- a-InGaZnO (In:Ga:Zn = 1:4:1), In atom (neighbours O at 2.00, 2.03, 2.08, 2.36 and 2.45 Å; nearest metal Ga at 3.01 Å; 4.17 Å from the defect) at interstitial H (charge 0; as H on metal; nearest metals Zn at 1.7 Å, Zn at 1.8 Å, Ga at 2.9 Å, Ga at 3.0 Å and In at 3.1 Å): r2SCAN (remark: a learned potential made the glass; the structure isn't a minimum in HSE06; this form is never the stable one in HSE06) net s spin on the atom (in its PAW sphere) -0.001 electrons, net p spin on the atom (in its PAW sphere) 0.000 electrons, net d spin on the atom (in its PAW sphere) 0.001 electrons
- TaHCl2 → TaHCl + Cl (gas phase): ωB97M-V//ωB97X-D3(BJ) (remark: not checked against measurements; a ground state's spin is unsure) bond dissociation energy at 0 K 5.30 eV
- bare a-Al2O3, Ti atom (in Cl3Ti; bonded to 3 Cl, and to 2 O of the surface) of reacted TiCl4 (split into Cl3Ti (on Al and O) and Cl (on Al)), coverage 0.90 per nm²: r2SCAN on r2SCAN+rVV10 geometries (remark: one small patch, and a learned potential made the glass; other products may be lower; less sure, as electrons probably drifted into a level that the hole pulls down) Bader charge of Ti (with the core hole, counting its charge) 1.83 e, adsorbate's gain of Bader electrons with the core hole (which overstates the charge transfer) 0.56
- isolated neutral Na–Cs diatomic system, lowest electronic state found, head-on collision, by centre-of-mass energy: scalar-relativistic LDA (remark: not checked against measurements) distance of closest approach (at 1 eV) 2.355 Å, distance of closest approach (at 3 eV) 2.058 Å, distance of closest approach (at 10 eV) 1.700 Å, distance of closest approach (at 30 eV) 1.363 Å, distance of closest approach (at 100 eV) 1.016 Å, distance of closest approach (at 300 eV) 0.769 Å